Simulation summary

Task: estimate the r²SCAN result for orthorhombic Ti4Mn3Pt (space group Pmmm).
Answer: states at the Fermi level per eV per atom of its element (Ti 3d) 0.26, states at the Fermi level per eV per atom of its element (Mn 3d) 0.59 and states at the Fermi level per eV per atom of its element (Pt 5d) 0.15

Task: estimate the GW (G₀W₀@r2SCAN) result for monoclinic Ca2W3O8 (space group Cm).
Answer: calculated band gap 2.16 eV